DFT results

AM05 gives BaMg2AgGa (space group I4mm, No. 107) (remark: doubtful: it relaxed to a cell whose proportions differ from the given one's by over 8%) a formation energy from the elements of -0.23 eV/atom.
hybrid DFT (HSE06) gives IrPS (space group P213, No. 198) a formation energy from the elements of -0.95 eV/atom.